At the r2SCAN meta-GGA level, a defect pair of molybdenum on the tungsten site and a hydrogen interstitial defect in 2H-WS2 (2H polytype, at the measured lattice, charge +1, Cs symmetry, atom: the defect's H, with 3 W as neighbours) shows an Einstein wavenumber ν̃_E in the stiffest direction with the remaining atoms held fixed of 1587 cm^-1, an Einstein wavenumber along the intermediate principal axis (all other atoms fixed) of 1581 cm^-1 and an Einstein-oscillator wavenumber ν̃_E for one atom vibrating along its axis of smallest force constant in an otherwise rigid lattice of 732 cm^-1.
At the r2SCAN meta-GGA level, Al on Ga's site next to interstitial N in wurtzite GaN (P63mc) (charge +2, C1 symmetry, local vibrational mode: the 6th highest of 8, mostly of atoms other than the defect's N and Al, in a phonon gap) shows a fraction of the mode's kinetic energy on one N atom 1.18 Å from the defect N atom of 0.82.